| Formula | Space group | Case | Method | Remark | Self-trapping energy E_ST [eV] |
|---|---|---|---|---|---|
| cubic Pt2Bi2O7 | Fd-3m, cubic | self-trapped hole polaron | r²SCAN | no self-trapped carrier was found | 0.00 |
| monoclinic Sb2Se3 | C2/m, monoclinic | electron self-trapping | r2SCAN+rVV10 | no self-trapped carrier was found | 0.00 |